Simulation summary

formula & case & functional & remark & ¹⁷O C_Q [MHz] & EFG asymmetry parameter η \\
\hline
a-InGaZnO$_4$ obtained at a quenching rate of 270 K ps⁻¹ & O atom (bonded to 3 In; 3.78 Å from the defect) at an O vacancy (charge 0; the missing O was bonded to 2 In and 1 Ga; nearest metals Ga at 1.7 Å, In at 2.0 Å, In at 2.5 Å, Zn at 2.9 Å and In at 3.0 Å) & r2SCAN & such values missed their lab check; a learned potential made the glass & 4.63 & 0.35 \\